Simulation summary

- Ti3Nb3Al2C4 [#164], +2% biaxial strain parallel to (0001), zero out-of-plane strain: DFT-PBE density of states within about 0.4 eV of the Fermi energy 0.341 states/eV per atom
- Fe3CoB4 [#7]: DFT-PBEsol density of states within about 0.4 eV of the Fermi energy 0.720 states/eV per atom, degree of spin polarisation around EF -56.96 %, largest atomic spin magnetic moment 1.391 μB, energy relative to the ordered Imm2 structure 13.39 meV/atom